Simulation summary

According to r2SCAN, NaNbS3 [#161] has a lowest optical phonon frequency at Γ (imaginary shown as negative) of 67.28 1/cm.

According to PBEsol, InLi3S2 [Cmme] has a crystallographic density Dx of 2.196 g cm⁻³, a ⟨dNN⟩ of 2.361 Å, a lattice parameter a of 6.985 Å, a b-axis length of 9.104 Å, a lattice constant c of 9.501 Å and an average distance from the S site to its first coordination shell of 2.348 Å.

At the PBEsol level, WMoO6 [#225] shows a lowest optical phonon frequency at Γ (imaginary shown as negative) of -596.0 1/cm.

According to PBE+D3(BJ), VSe2 [Pa-3] (remark: doubtful) has a magnetization M of 1.0 Bohr magnetons per atom.

At the LDA level, TiHf2TaO8 [#47] shows a crystallographic density Dx of 8.581 g cm⁻³, a ⟨dNN⟩ of 2.004 Å, a lattice parameter a of 3.090 Å, a b-axis length of 6.653 Å, a lattice constant c of 6.719 Å and a mean bond length between the Ta site and its 6 nearest neighbours of 2.006 Å.

According to rev-vdW-DF2, Ga2AlB3P6 [#156] has a lattice parameter a of 3.243 Å, a lattice constant c of 22.42 Å, a crystallographic density Dx of 3.128 g cm⁻³ and a ⟨dNN⟩ of 2.197 Å.

At the GFN1-xTB (tight binding) level, 4H-Ag [P63/mmc] shows a relative total energy (R-3m phase taken as zero) of 0.40 meV/atom.

According to PET-OMAD-S (machine-learned potential), Zr2S3Se [#156] (remark: doubtful: it includes the strain energy of another functional's geometry) has a formation energy per atom of -1.5 eV atom⁻¹.